Within DFT (r2SCAN), CaAg5In (010) (Pnma, #62) is found to have a γ_surf of 0.84 J m-2.